lead zirconium oxide (PbZrO$_3$) (P4mm) was studied in WC (remark: doubtful: it includes the strain energy of another functional's geometry), where its energy relative to the I4/m structure equals -64.20 meV/atom.